Computed values

SrPdRuGe$_2$ in I-4m2, (1 0 0) surface, film thickness 8.4 Å by rMS-RPBEl -> DOS near E$_F$ (about ±0.2 eV) 0.443 states/eV per atom
Hf$_4$O in Fdd2 by r²SCAN -> a 10.14 angstrom, b lattice parameter 11.18 angstrom, length of lattice vector c 6.440 angstrom, density ρ 13.28 g/cc, average nearest-neighbor distance 2.248 angstrom, separation of the closest pair of atoms 2.231 angstrom
ordered MgAl$_{0.5}$Ga$_{1.5}$O$_4$ in R-3m by PBEsol -> volume per atom 10 Å³/atom
K$_2$NaLiPbO$_4$ in Cm by HSE06 (remark: doubtful: the cell and its end members may not have kept one structure) -> enthalpy of mixing ΔH$_{mix}$ from the C2/m end members K$_2$Li$_2$PbO$_4$ and K$_2$Na$_2$PbO$_4$ 54.48 meV atom⁻¹